Simulation summary

Formula; Space group; System; Theory; Result
Al2InSb3; P3m1, No. 156; -; HSE; "calculated minimum vertical gap between the valence and conduction bands 1.43 eV; calculated band gap in the presence of spin-orbit coupling 1.17 eV"
In4MoSe10Ta4; Amm2, No. 38; -; rev-vdW-DF2; "density 7.91 g/cm3; formation energy ΔEcp relative to the most competing phases 6 meV atom⁻¹; D(EF) 0.19 per eV per atom"
(01-14) ordered Ba0.5Ca0.5Mg2Bi2 surface; P-3m1, No. 164; -; r²SCAN; surface energy 0.5 J/m²
FeCrO3; R-3; -; r2SCAN+U; magnetic moment per atom 0.4 μB per atom
O4Sc3; Cmcm, No. 63; -; GGA-PBEsol; mean atomic volume 11 Å³/atom
LiMg; Fd-3m, No. 227; spin-orbit: if heavy; isotropic Eliashberg theory in r2SCAN; isotropic Eliashberg Tc (r2SCAN, SOC-corrected where applicable) 0.0 K
Sr8Bi4OF2; I4/mmm; -; BSE on r2SCAN; "X-ray linear dichroism (XLD) at the oxygen K edge 4.32 Mb; Bethe-Salpeter exciton binding energy Eb of the first O 1s absorption peak -0.6 eV"
LaTi(BO3)2; P21/m; -; r2SCAN+U; calculated E_gap 1.9 eV
Br4CsMo; P2/m, No. 10; -; r²SCAN; "shear modulus μ 5 GPa; Young's modulus E 12 GPa"
RhGa6; Ccce; -; GGA-PBEsol; formation enthalpy -0.3 eV/atom
Ag3F7Ge; Cm, No. 8; -; TASK; calculated difference between the minimum direct gap and the fundamental gap with the TASK functional 0.31 eV
NaAlSn5; P1; temperature: 900, bands: hse06, carriers: electrons, doping: 19; r2SCAN's bands fitted to HSE06's (with spin-orbit coupling); energy gap Eg of the band structure used, at the HSE06+SOC level 0.76 eV